DFT results

intermetallic SrCaPt$_2$Zn$_2$ in P$\bar{3}$m1, #164
functional: r2SCAN
Re ε$_r$ at 633 nm wavelength: -4.2
imaginary part of the dielectric function at 633 nm: 17

LaRuZn2 in C2/c
functional: r2SCAN
Re ε$_r$ at 633 nm wavelength: -0.22
imaginary part of the dielectric function at 633 nm: 26

lanthanum indium silicide (La$_2$InSi$_2$) in Pbam, #55
functional: r2SCAN
Re ε$_r$ at 633 nm wavelength: 2.7
imaginary part of the dielectric function at 633 nm: 25

intermetallic ScNiIrSn in F$\bar{4}$3m, #216
functional: r2SCAN
Re ε$_r$ at 633 nm wavelength: 4.7
imaginary part of the dielectric function at 633 nm: 14

yttrium gold germanide (Y$_3$Au$_4$Ge$_2$) in C2/m, #12
functional: r2SCAN
Re ε$_r$ at 633 nm wavelength: -3.3
imaginary part of the dielectric function at 633 nm: 18

intermetallic Pd$_2$AgAu$_5$ in Pbam, #55
functional: r2SCAN
Re ε$_r$ at 633 nm wavelength: -7.4
imaginary part of the dielectric function at 633 nm: 13

Y6IrSi2 in P-62m
functional: r2SCAN
Re ε$_r$ at 633 nm wavelength: 1.6
imaginary part of the dielectric function at 633 nm: 11

Sc5CuAu4 in P4/mmm
functional: r2SCAN
Re ε$_r$ at 633 nm wavelength: -3.2
imaginary part of the dielectric function at 633 nm: 5.9

calcium platinum germanide (Ca$_2$Pt$_2$Ge) in Fdd2, #43
functional: r2SCAN
Re ε$_r$ at 633 nm wavelength: -2.0
imaginary part of the dielectric function at 633 nm: 13

C in R$\bar{3}$m, #166
functional: r2SCAN+rVV10
Re ε$_r$ at 633 nm wavelength: 4.5
imaginary part of the dielectric function at 633 nm: 5.6

MoW$_3$Te$_2$Se$_4$S$_2$ in P3m1, #156
functional: r2SCAN+rVV10
Re ε$_r$ at 633 nm wavelength: 19
imaginary part of the dielectric function at 633 nm: 7.8

intermetallic Y$_3$Ag$_5$Al$_6$ in Immm, #71
functional: r2SCAN
Re ε$_r$ at 633 nm wavelength: -6.9
imaginary part of the dielectric function at 633 nm: 22